Computed values

Crystal	Space group	Functional	Remark	Result
ordered Mg₀.₂Hg₀.₂Zn₀.₆S₀.₆Te₀.₄	Cm, monoclinic	MACE-MPA-0+D3(BJ) (machine-learned potential)	-	shear modulus (Hill average) 15.94 GPa; Young's modulus (Hill average) 43.52 GPa; Poisson's ratio (Hill average) 0.365; longitudinal speed of sound in a polycrystal 3.779 km/s; transverse speed of sound in a polycrystal 1.744 km/s; elastic Debye temperature 201.5 K
Cs2RuBr6	Fm-3m	PBEsol	-	shear modulus (Hill average) 6.20 GPa; Young's modulus (Hill average) 15.86 GPa; elastic constant C11 17.84 GPa; elastic constant C12 8.93 GPa; elastic constant C44 7.74 GPa; largest spin moment on one atom 1.338 μB
Pb₃Ge₄	R3̄m, rhombohedral	PET-OMAD-S (machine-learned potential)	-	shear modulus (Hill average) 17.01 GPa; Young's modulus (Hill average) 44.96 GPa; elastic constant C11 68.16 GPa; elastic constant C12 31.23 GPa; elastic constant C13 26.03 GPa; elastic constant C33 75.50 GPa
TiCuSi₂	P4/nmm, tetragonal	PET-OMat-S (machine-learned potential)	-	shear modulus (Hill average) 86.61 GPa; Young's modulus (Hill average) 212.3 GPa; elastic constant C11 226.7 GPa; elastic constant C12 115.0 GPa; elastic constant C13 72.46 GPa; elastic constant C33 197.8 GPa
Ba2HfS2Te2	I4/mmm	PBEsol	-	shear modulus (Hill average) 25.73 GPa; Young's modulus (Hill average) 66.09 GPa; elastic constant C11 119.3 GPa; elastic constant C12 38.66 GPa; elastic constant C13 17.81 GPa; elastic constant C33 84.44 GPa
Ti3Ru3IrRh2Al3	Imm2	PET-OMat-S (machine-learned potential)	-	shear modulus (Hill average) 112.6 GPa; Young's modulus (Hill average) 285.6 GPa; highest zone-centre vibration of the computed cell 347.2 cm⁻¹; energy of mixing from TiRuRhAl and TiRuIrAl in the F-43m structure 0.283 meV/atom; Poisson's ratio (Hill average) 0.269; longitudinal speed of sound in a polycrystal 6.264 km/s
LaYAuZn	F4̄3m, cubic	PET-OMat-S (machine-learned potential)	-	shear modulus (Hill average) 20.36 GPa; Young's modulus (Hill average) 55.12 GPa; elastic constant C11 86.94 GPa; elastic constant C12 50.57 GPa; elastic constant C44 21.96 GPa; Poisson's ratio (Hill average) 0.353
InGa3NAs3	Cm	PBEsol	-	shear modulus (Hill average) 36.06 GPa; Young's modulus (Hill average) 93.12 GPa; highest zone-centre vibration of the computed cell 506.4 cm⁻¹; energy of mixing from Ga4NAs3 and In4NAs3 in the Cm structure 49.42 meV/atom; Poisson's ratio (Hill average) 0.291; Vickers hardness (empirical estimate) 5.445 GPa
BeGeSb₂	I4̄2d, tetragonal	PET-OMAD-S (machine-learned potential)	-	shear modulus (Hill average) 32.55 GPa; Young's modulus (Hill average) 81.28 GPa; elastic constant C11 83.11 GPa; elastic constant C12 39.29 GPa; elastic constant C13 38.45 GPa; elastic constant C33 86.52 GPa
Li2LuAlO4	I-42m	PET-OMAD-S (machine-learned potential)	doubtful: it relaxed to a cell whose proportions differ from the given one's by over 8%	shear modulus (Hill average) 48.83 GPa; Young's modulus (Hill average) 123.2 GPa; elastic constant C11 232.8 GPa; elastic constant C12 79.13 GPa; elastic constant C13 62.91 GPa; elastic constant C33 67.55 GPa
GaB₂P₂Sb	P3m1, trigonal	PET-OMat-S (machine-learned potential)	-	shear modulus (Hill average) 69.40 GPa; Young's modulus (Hill average) 168.8 GPa; elastic constant C11 186.9 GPa; elastic constant C12 50.26 GPa; elastic constant C13 46.15 GPa; elastic constant C33 238.0 GPa
MgLa2Al7	P-4m2	PET-OMat-S (machine-learned potential)	-	shear modulus (Hill average) 33.31 GPa; Young's modulus (Hill average) 85.12 GPa; elastic constant C11 97.82 GPa; elastic constant C12 38.21 GPa; elastic constant C13 49.73 GPa; elastic constant C33 106.2 GPa